Computed values

Formula, Space group, System, Functional, Remark, Result
Al3P2As, Imm2, at 3 GPa, r2SCAN, -, frequency of the lowest Γ-point optical mode (negative values denote imaginary frequencies) 115.7 cm-1; lattice thermal conductivity (κxx + κyy + κzz)/3 at 300 K 54.84 W/(m·K); mean κ_lat of the monoisotopic crystal at T = 300 K 54.84 W/(m·K)
zinc blende Si0.5Ge0.5, -, P = 3 GPa, PBEsol, -, computed minimum direct band gap 1.988 eV
Al5N2P3, R3m, on the lattice of Al5N2As3, BEEF-vdW, -, computed energy band gap 0.00 eV
LiYI4, "C2/m, no. 12", -, GAM, doubtful: it includes the strain energy of another functional's geometry, formation energy per atom -1.27 eV atom⁻¹